## orthorhombic NiVGe2Si2 (F222)
r²SCAN results
electronic density of states near the Fermi level (within about 0.2 eV): 0.723 states/eV per atom

## cubic AlMn3C (Pm-3m), at 10 GPa
PBE results
electronic density of states near the Fermi level (within about 0.2 eV): 0.707 states/eV per atom
electron spin polarization in an energy window around E_F: -40.01 %
maximum local spin moment: 1.125 μB
experiment: AlMn3C (perovskite type, Pm-3m) at ambient pressure: ordered moment = 1.25 μB (for Mn)

## HAsTe3 (R-3)
RPBE+D3 results
electronic density of states near the Fermi level (within about 0.2 eV): 0.487 states/eV per atom

## tetragonal MoGeSi (I4mm)
optB86b-vdW results
electronic density of states near the Fermi level (within about 0.2 eV): 0.132 states/eV per atom

## C11b tungsten disilicide, ε_[110] = -1.2%, uniaxial
LDA+SOC results
electronic density of states near the Fermi level (within about 0.2 eV): 0.091 states/eV per atom

## fluorite-type nickel disilicide, ε_[001] = -3%, uniaxial
revPBE results
electronic density of states near the Fermi level (within about 0.2 eV): 0.303 states/eV per atom
avg. Fermi velocity v_F: 6.865 10⁵ m/s
strain energy E_s: 3.030 meV/atom
uniaxial stress (+ tensile, − compressive): -2.095 GPa

## orthorhombic Ga2B2N3P (Pmm2), at 8 GPa
r²SCAN+D3(BJ) results
electronic density of states near the Fermi level (within about 0.2 eV): 0.159 states/eV per atom

## hexagonal mercury telluride (P63/mmc)
PBE+D3(BJ) results
remark: doubtful
electronic density of states near the Fermi level (within about 0.2 eV): 0.187 states/eV per atom

## Fe2MnAlO6 (P4/mmm), at 8 GPa
PBE results
electronic density of states near the Fermi level (within about 0.2 eV): 0.726 states/eV per atom
electron spin polarization in an energy window around E_F: -42.00 %

## tetragonal CuMgPI (P4/mmm)
PBE results
electronic density of states near the Fermi level (within about 0.2 eV): 0.617 states/eV per atom
avg. Fermi velocity v_F: 4.203 10⁵ m/s

## tetragonal SnIn2La (P4/mmm), +1.5% biaxial strain parallel to (110)
TPSS results
remark: doubtful: the k-mesh, or the interpolation on it, may be too coarse
electronic density of states near the Fermi level (within about 0.2 eV): 0.610 states/eV per atom
avg. Fermi velocity v_F: 4.905 10⁵ m/s

## tetragonal NiBaS2 (P4/nmm), ε_[110] = -1%, uniaxial
PBEsol results
remark: doubtful
electronic density of states near the Fermi level (within about 0.2 eV): 0.490 states/eV per atom

## SiSn (P63/mmc)
r²SCAN results
electronic density of states near the Fermi level (within about 0.2 eV): 0.476 states/eV per atom
avg. Fermi velocity v_F: 10.89 10⁵ m/s
shear modulus (VRH average): 26.51 GPa
Young's modulus E in the Hill approximation: 70.36 GPa
elastic tensor component C11: 92.56 GPa
elastic tensor component C12: 41.84 GPa

## Ba2SbTaO6 (P4/mmm)
PBEsol results
electronic density of states near the Fermi level (within about 0.2 eV): 0.117 states/eV per atom
shear modulus (VRH average): 65.51 GPa
Young's modulus E in the Hill approximation: 168.2 GPa
elastic tensor component C11: 283.2 GPa
elastic tensor component C12: 77.15 GPa
elastic tensor component C13: 64.31 GPa

## trigonal CrMo2TaN4 (P3m1), at 3 GPa
PBEsol results
remark: doubtful
electronic density of states near the Fermi level (within about 0.2 eV): 0.392 states/eV per atom

## HfNb2CN2 (P3m1), +3% biaxial strain in the (0001) plane, other dimensions held
PBE results
electronic density of states near the Fermi level (within about 0.2 eV): 0.410 states/eV per atom